Calculated properties

formula, symmetry, functional, formation energy per atom [eV atom⁻¹]
sodium hexafluoroarsenate, P312, r²SCAN, -2.58